Calculated properties

formula & space group & system & functional & remark & result \\
\hline
BeMgP$_4$Si$_2$ & I-4, #82 & silicon vacancy, site 2d at 0 0.5 0.75 & r²SCAN with HSE06 band edges & - & double donor level (1+/2+) above E$_v$ 0.50 eV; double donor level (1+/2+) below E$_c$ 1.47 eV; donor level (0/1+) above E$_v$ 0.67 eV; donor level (0/1+) below E$_c$ 1.31 eV \\
hafnium silicate & I4$_1$/amd, #141 & oxygen-site boron & r²SCAN with HSE06 band edges & further charges may be stable & acceptor level (1−/0) above E$_v$ 4.52 eV; acceptor level (1−/0) below E$_c$ 2.72 eV; double acceptor level (2−/1−) above E$_v$ 5.49 eV; double acceptor level (2−/1−) below E$_c$ 1.76 eV; triple acceptor level (3−/2−) above E$_v$ 6.08 eV; triple acceptor level (3−/2−) below E$_c$ 1.16 eV \\
Ag$_2$F$_8$Zn$_3$ & C2/m, #12 & zinc-site lithium, site 2a at 0 0 0 & r²SCAN with HSE06 band edges & further charges may be stable; Its formation energy is below zero at every Fermi level, so either the crystal takes up this defect in bulk, or a competing phase that would limit it isn't listed & acceptor level (1−/0) above E$_v$ 2.10 eV; acceptor level (1−/0) below E$_c$ 1.50 eV \\
orthorhombic LaGaO3 & Pnma & interstitial La & HSE06 & - & acceptor level (1−/0) above E$_v$ 5.06 eV; acceptor level (1−/0) below E$_c$ 0.36 eV \\
chalcopyrite cadmium germanium arsenide & I-42d, #122 & arsenic on the cadmium site & r²SCAN+rVV10 with HSE06 band edges & - & donor level (0/1+) above E$_v$ 0.52 eV; donor level (0/1+) below E$_c$ 0.00 eV \\
laurionite-type barium hydroxide iodide & - & iodine on the oxygen site & r²SCAN+rVV10 with HSE06 band edges & - & acceptor level (1−/0) above E$_v$ 2.80 eV; acceptor level (1−/0) below E$_c$ 2.47 eV \\
stannite BeCu$_2$S$_4$Sn & - & tin-site aluminum & r²SCAN with HSE06 band edges & - & acceptor level (1−/0) above E$_v$ 0.08 eV; acceptor level (1−/0) below E$_c$ 1.07 eV \\
As$_3$Be$_2$PSi$_2$ & C2, #5 & phosphorus vacancy & HSE06 & - & donor level (0/1+) above E$_v$ 0.93 eV; donor level (0/1+) below E$_c$ 0.67 eV; acceptor level (1−/0) above E$_v$ 1.43 eV; acceptor level (1−/0) below E$_c$ 0.17 eV \\
BaSb$_2$Se$_4$ & P2$_1$/c, #14 & selenium on the antimony site, site 4e at 0.01 0.51 0.36 & HSE06 & - & transition level (1−/1+) above E$_v$ 0.71 eV; transition level (1−/1+) below E$_c$ 0.93 eV \\
Ca$_3$Ga$_2$N$_4$ & C2/c, #15 & gallium on the calcium site, site 4e at 0 0.1 0.25 & r²SCAN with HSE06 band edges & - & donor level (0/1+) above E$_v$ 2.07 eV; donor level (0/1+) below E$_c$ 1.11 eV; acceptor level (1−/0) above E$_v$ 2.15 eV; acceptor level (1−/0) below E$_c$ 1.03 eV \\
HgCdS2 & Pmn21 & S on Cd's site & HSE06 & further charges may be stable & double donor level (1+/2+) above E$_v$ 0.11 eV; double donor level (1+/2+) below E$_c$ 1.13 eV; donor level (0/1+) above E$_v$ 0.84 eV; donor level (0/1+) below E$_c$ 0.40 eV \\
zinc-blende gallium arsenide & - & cobalt interstitial & DD-RSH-CAM & further charges may be stable & double donor level (1+/2+) above E$_v$ 0.42 eV; double donor level (1+/2+) below E$_c$ 1.11 eV \\